First-principles data

Compound; Symmetry; Case; Method; Remark; Result
NaCdF3; R3c; +2% uniaxial strain along [11-20], other dimensions held; DD-PBE0; -; "E_onset (α = 10 μm⁻¹) 9.365 eV; optical reflectivity at a wavelength of 589 nm 2.133 %; refractive index at 589 nm 1.342; extinction coefficient κ (λ = 589 nm) 0.000; refractive index at 193 nm 1.401; extinction coefficient κ (λ = 193 nm) 0.000"
NbZr2B4; Immm, #71; -; PET-MAD-S 1.6 (machine-learned potential); without LO-TO splitting; highest optical phonon frequency at Γ 755 cm^-1